Simulation summary

We ran HSE06+D3 on orthorhombic Ag₂SiTe₂Se (Cmc2₁) and found that its net magnetic moment is 0.00 μB per atom.

We ran r2SCAN on a tetragonal YCu₄Zn₂(101) slab (I4/mmm) and found that its surface energy is 1.47 J/m².

When an orthorhombic Li₃MgZn(151) slab (Cmcm) is calculated with r2SCAN, the surface energy is 0.69 J/m².

When monoclinic Tm(SeO₃)F (P2₁/c) is calculated with G₀W₀@r2SCAN, before the exciton (remark: 4f levels left out), the calculated band gap by G0W0, before the exciton is 6.97 eV.

We ran r2SCAN on tetragonal Hf₂PdSb₃ (P4̄m2) and found that its shear modulus is 39 GPa and its Young's modulus is 105 GPa.

When orthorhombic RaPtS₂ (Cmcm) is calculated with r2SCAN+U, the net magnetic moment is 0.00 μB per atom.

When a rhombohedral ZnAl₄As₄Se(0001) slab (R3m) is calculated with r2SCAN (remark: may be polar), the surface energy is 1.02 J/m².

When trigonal CaLa₂C (P3̄m1) is calculated with PBEsol, the volume is 30.0 Å³ per atom.

We ran a fit to the RPA's screening (on r2SCAN's bands) on tetragonal AgGa₅S₈ (P4̄2m) and found that its inverse range of the screening is 1.25 Å⁻¹.

We ran r2SCAN on a tetragonal RePd(103) slab (P4/mmm) and found that its work function is 4.69 eV.

We ran HSE06 on monoclinic BaY₄Si₅O₁₇ (P2₁/m) and found that its calculated least direct gap is 6.66 eV and its calculated band gap with spin-orbit coupling is 6.64 eV.

When hexagonal Sc₃CuAl₃Ge₂ (P6̄2m) is calculated with r2SCAN, the volume is 17.2 Å³ per atom.

When a tetragonal Ag₂ZnSiTe₄(103) slab (I4̄2m) is calculated with r2SCAN+rVV10, the surface energy is 0.47 J/m².

We ran r2SCAN on the (10-17) surface of Ta5W2 (R-3m) and found that its work function is 4.83 eV.

We ran r2SCAN on a monoclinic In₂ZrSe₃(001) slab (P2₁/m) and found that its surface energy is 0.12 J/m².

When Pb5ZrTi4O15 (Cmm2) is calculated with r2SCAN, the density is 7.73 g/cm³, the energy above competing phases is 10 meV/atom and the cohesive energy is 5.82 eV/atom.

When orthorhombic Zn₂AlO₂N (Cmc2₁) is calculated with a fit to the RPA's screening (on r2SCAN's bands), the inverse range of the screening is 1.40 Å⁻¹.

When K2Sb4S7 (C2/c) is calculated with HSE06+D3, the net magnetic moment is 0.00 μB per atom.

We ran HSE06 on monoclinic Ho₂C₂Te (C2/m) and found that its formation energy is -0.84 eV per atom.

When trigonal CoPtAsO₆ (P312) (temperature: 300) is calculated with Boltzmann equation in the hybrid HSE06, the mean lattice thermal conductivity at 300 K by the Boltzmann equation in HSE06 is 34.59 W/(m K), the lattice thermal conductivity in its worst direction at 300 K by the Boltzmann equation in HSE06 is 32.75 W/(m K), the ratio of the best direction's lattice thermal conductivity to the worst's at 300 K by the Boltzmann equation in HSE06 is 1.08, the mean width of the phonons, as a share of their frequency, at 300 K by the Boltzmann equation in HSE06 is 0.73 % and the share of the lattice thermal conductivity that is tunnelling between modes at 300 K by the Boltzmann equation in HSE06 is 0.66 %.

When monoclinic Sc₄Ni₂InSi₄ (C2/m) is calculated with anisotropic Eliashberg theory in r2SCAN, the superconducting temperature by anisotropic Eliashberg theory in r2SCAN, with any correction for spin-orbit coupling is 0.0 K.

When cubic Pd₃Bi₂S₂ (I2₁3) is calculated with r2SCAN, the net magnetic moment is 0.00 μB per atom.

When a hexagonal Sr₃(BO₃)As(112̄4) slab (P6₃/mmc) is calculated with r2SCAN+rVV10, the surface energy is 1.05 J/m².

When ZnAlSbTe (Pca21) is calculated with PBEsol, the bulk modulus is 51 GPa.